First-principles data

Task: estimate the MACE-MPA-0 (machine-learned potential) result for the (111) face of fluorite-type CoSi$_2$ (film thickness 12.3 Å).
Answer: surface energy 1.51 J/m2

Experimentally, Cu0.6Au0.4 (alloy) has a mean surface energy of 0.93 J/m² (1123 K).
Task: estimate the PET-OMat-S (machine-learned potential) result for the (001) face of Au$_2$Cu$_3$ (C2/m, monoclinic) (film thickness 16.7 Å).
Answer: surface energy 1.15 J/m2

Q: What does PET-MAD-S 1.6 (machine-learned potential) give for the (11$\bar{2}$0) face of AlNbN$_2$ (R$\bar{3}$m, rhombohedral) (film thickness 7.2 Å)?
A: The surface energy is 2.87 J/m2.

Q: What does PBE give for the (001) face of FeB-type YNi (film thickness 11.0 Å)?
A: The surface energy is 1.27 J/m2.

Q: What does PET-MAD-S 1.6 (machine-learned potential) give for the (010) face of W$_3$GeSi$_5$ (Imm2, orthorhombic) (film thickness 19.5 Å)?
A: The surface energy is 2.92 J/m2.

Task: estimate the LDA result for the (010) face of ordered Sn$_{0.5}$Ge$_{0.5}$O$_2$ (Cmmm, orthorhombic) (film thickness 9.8 Å) (remark: doubtful: it includes the strain energy of another functional's geometry).
Answer: surface energy 1.43 J/m2

In experiments on SiO2 (phase not stated), the mean surface energy is 0.2577 J/m² (powder, filler surface in air, sum of dispersion and polar components, gravimetric wetting measurement).
Q: What does PBEsol give for the (100) face of SiO$_2$ (I4$_1$/amd, tetragonal) (film thickness 3.5 Å)?
A: The surface energy is 0.97 J/m2.

Task: estimate the MACE-MPA-0 (machine-learned potential) result for the (010) face of BiSeI (Pnma, orthorhombic) (film thickness 4.2 Å).
Answer: surface energy 0.18 J/m2